Simulation summary

PBEsol predicts that Cd2SrGe2 in I4/mmm, #139 has a resistivity of a square wire of width 8 nm at 300 K of 47.8 uOhm cm.
r²SCAN predicts that TlCuGe2P4 in I-4, #82 has a mass density of 5.33 g/cc, an energy relative to the most stable decomposition products of 50 meV per atom and a cohesive energy of 3.48 eV atom⁻¹.
HSE06 gives Hg2GeSe2S2 in P21 a calculated smallest direct band-gap energy Eg,dir of 1.59 eV.
r²SCAN predicts that Sn2LaLi in P21/m, #11 has a heat of formation of -0.7 eV atom⁻¹.
r2SCAN+U gives TiOF in P4/mmm, #123 an atomic volume of 11 Å³ per atom.
r2SCAN+rVV10 gives Cs4SnSiP4 in C2 an atomic volume of 39 Å³ per atom.
r2SCAN+rVV10 predicts that ScC2O3 in C2/m, #12 (remark: without LO-TO splitting) has a maximum zone-center phonon frequency (no LO-TO splitting) of 1860 cm⁻¹.
r²SCAN predicts that W3Ca2Rb2O12 in P212121, #19 has a mass density of 4.70 g/cc, an energy relative to the most stable decomposition products of 31 meV per atom and a cohesive energy of 6.01 eV atom⁻¹.
LDA predicts that LaBeGa in P-6m2 has a mass density of 5.96 g/cc and a Fermi-level density of states of 1.19 per eV per atom.
r²SCAN predicts that LuNa3F6 in P21/c, #14 (remark: without LO-TO splitting) has a maximum zone-center phonon frequency (no LO-TO splitting) of 478 cm⁻¹.
r2SCAN+rVV10 gives RbTlCl in Cmcm a transparency bandwidth above the lowest plasmon energy of 0.13 eV, a bandwidth of hyperbolic dispersion of 2.81 eV, a C* value in CIELAB colour space of 5, a lightness L* of 76, an a* (+ red, − green) of -4 and a CIELAB yellow-blue coordinate b* of 3.
r2SCAN+rVV10 predicts that MgK2Se2 in Ibam, #72 has a mass density of 2.85 g/cc, an energy relative to the most stable decomposition products of -29 meV per atom and a cohesive energy of 3.27 eV atom⁻¹.
r2SCAN+rVV10 with independent particles and HSE06's gap, at 589 nm gives Rb4Hg3Sn3F18 in P-3 a birefringence Δn at 589 nm for a photon energy below the direct gap of 0.496 and an index of refraction at λ = 589 nm (if hν is below the direct bandgap) of 1.79.
r2SCAN+rVV10 predicts that Au2MoTi5 in P-4m2, #115 has an average C_abs/V of a small sphere in water (λ = 700–1350 nm) of 3.1 μm² per μm³ and an average C_abs/V of a small sphere in water (λ = 400–700 nm) of 15.0 μm² per μm³.
perturbation theory (r2SCAN) predicts that PdBe2S3 in P42/mmc, #131 (temperature: 300, bands: hse06, carriers: holes, doping: 19) has a high-frequency dielectric constant used as input to AMSET of 7.3.
r2SCAN, of the electrons alone predicts that LaRa2I2Br5 in P21/m, #11 has an optical birefringence of 0.096 and a RI of 1.965.
BEEF-vdW against the same mixture gives RhY2H2 in I4/mmm, #139 (compare: mixture) a BEEF-vdW energy relative to the mixture of competing phases of 42 meV per atom.
r²SCAN gives pyrite-type PtP2 in Pa-3, #205 an optical permittivity ε_opt of 17.25, a lowest zone-center optical phonon frequency of 129 cm⁻¹, a maximum phonon frequency ω_max at Γ (with NAC) of 508 cm⁻¹ and an inverse effective dielectric constant (1/ε∞ − 1/ε_0) of 0.0079.
r2SCANh predicts that AlInSiO4 in P63, #173 has a heat of formation of -2.7 eV atom⁻¹.
r2SCAN, for the best-conducting or the mean polarisation predicts that AlMgLi2 in F-43m, #216 has an Epl of the lowest plasmon mode (best-conducting or average polarization) of 1.61 eV.
PBEsol predicts that AlPtSi in F-43m, #216 (wavelength: 633, thickness: 10) has a smallest principal value of ħω_p of 7.11 eV, a reflectance (633 nm) of 50 %, a plasmonic figure of merit −ε′/ε″ at 633 nm of 0.81, a lightness L* of 60, an a* (+ red, − green) of 19 and a CIELAB yellow-blue coordinate b* of -4.
PBEsol predicts that Cu4Li6P5 in I-4, #82 has a magnetization M of 0.0 μB/atom.
r²SCAN gives NiLiP in P4/nmm, #129 a plasma energy ħω_p (r2SCAN) of 5.25 eV, a r2SCAN square-wire resistivity ρ (w = 8 nm, T = 300 K) of 33.8 uOhm cm, an electrical resistivity due to phonon scattering at 77 K, calculated with Ziman's formula and the r2SCAN functional of 4.89 uOhm cm, a r2SCAN relative temperature coefficient of the electron-phonon resistivity, d(ln ρ)/dT, at 300 K of 0.37 % per K, a Drude relaxation time at 300 K (r2SCAN) of 5.4 fs and a ρ_max/ρ_min over crystal directions of 2.25.
r²SCAN predicts that Hf2UC3 in Immm, #71 has a magnetization M of 0.0 μB/atom.